{"formula": "HfMn2O6", "sg": "P-31m", "xc": "mTASK", "remark": "not the ground state", "magnetic moment [Bohr magnetons per atom]": 0.67}
{"formula": "CoNi3Pd2", "sg": "No. 156", "case": "fixed CoNi3Cu2 cell", "xc": "HSEsol", "magnetic moment [Bohr magnetons per atom]": 0.80}
{"formula": "nickel mononitride", "sg": "No. 216", "case": "fixed MnN cell", "xc": "HSE", "magnetic moment [Bohr magnetons per atom]": 0.00}
{"formula": "D019 Ni3In", "case": "biaxial ε_∥ = +1.5%, (11-20) plane", "xc": "vdW-DF", "magnetic moment [Bohr magnetons per atom]": 0.00}